monoclinic Al6NAsSb4 [C2, #5] / DFT (LDA) / heat of formation -0.30 eV atom⁻¹
BeZn3S4 [P-43m] / DFT (PBEsol) / highest Γ-point phonon frequency of the simulation cell 506.8 1/cm / Poisson's ratio (Voigt–Reuss–Hill average) 0.291 / isotropic aggregate VP 5.951 km/s / polycrystalline shear wave velocity 3.233 km/s / Debye temperature (elastic) 410.7 K
cubic ZnNi4U [F-43m, #216], Co at the Ni position, 1 in 16 / DFT (PBEsol) / energy of substitution 0.17 eV
monoclinic Mo3NbS3Se5 [Cm, #8], neutral Mo monovacancy (next to 2 S and 4 Se), 24-atom cell / r2SCAN+rVV10 / average outward displacement of the defect's nearest neighbors 0.052 Å / largest displacement of a host atom 0.469 Å
hexagonal ZnRh3 [P6_3/mmc, #194] / vdW-DF3-opt1 / electronic DOS in a window of about ±0.4 eV centered on the Fermi energy 1.281 states/eV per atom
orthorhombic Al2GaP2Sb [Imm2, #44] / DFT (r2SCAN) / unit-cell parameter a 4.032 Å / lattice parameter b 4.034 Å / c-axis lattice parameter 17.04 Å
(100)-oriented tetragonal InIr2U2 surface [P4/mbm, #127], 11.4 Å film / CHGNet 0.3.0 (machine-learned potential) / surface energy per unit area 0.94 J/m2
orthorhombic V2ZnMgO6 [Amm2, #38] / DD-PBE0 / computed E_gap 4.48 eV
Sr2Pd4P3 [I-4m2], Cl substituting for P (4-fold site), 1 in 15 / hybrid DFT (HSE06) / energy of substitution 0.06 eV
(11-20)-oriented rhombohedral AlCu6Co surface [R-3m, #166], 8.0 Å film / DFT (r2SCAN) / computed E_gap 0.00 eV
monoclinic NiPtTi6Si8 [Pm, #6], neutral Ti monovacancy (site 2 of 6), 32-atom cell / rev-vdW-DF2 / electronic DOS in a window of about ±0.4 eV centered on the Fermi energy 0.597 states/eV per atom
orthorhombic manganese tungstate [Cmcm, #63], neutral Mn monovacancy, 36-atom cell / DFT (PBEsol) (remark: not the ground state) / net spin magnetic moment per cell 23 μ_B / maximum local spin moment 3.914 μ_B